First-principles data

compound  symmetry  case  method  remark  result
unmodified MgO (100) surface  -  ordered monolayer of the thiol C8H18S (R-SH → RS* + H*, R = octyl, H* on a surface anion), packing density 3.79 molecules/nm², 1 per supercell  rev-vdW-DF2  this kind of calculation missed its lab check; protons moved, so the layer isn't quite the equation's product  ML thickness (top atom of uncoated substrate to top atom of film, leaving out H) 9.7 Å
(112̄0) face of 4H-SiC, initially bare, after uptake of 7.5 S per square nanometre  -  1.07 nm² slab cell  r²SCAN+rVV10  -  broken backbonds per supercell 0
Ru2Si  Pnma  free-standing 0.7 nm thick (100) film, 16 atomic layers, both faces Ru-terminated and cut 0.18 Å above the next Si layer  r2SCAN meta-GGA  this method missed its lab check on elements' work functions; magnetic here, unlike the bulk, perhaps spuriously  electron work function 4.55 eV
activated complex through which TaH₂Br₃ and AlH₃ exchange ligands in the gas phase to form TaH₃Br₂ and AlH₂Br  -  spin multiplicity 1, reaction step 1/2  ωB97X-D3(BJ)  -  absolute frequency of the imaginary mode 174 cm⁻¹; length of the additional Ta-Al bond between the two reactants 2.84 Å; Mayer bond index of the additional Ta–Al bond joining the two reactants 0.38; length of the additional H-Al bond between the two reactants 1.86 Å; Mayer bond index of the additional H–Al bond joining the two reactants 0.26; Hirshfeld charge of the first reactant fragment 0.04 e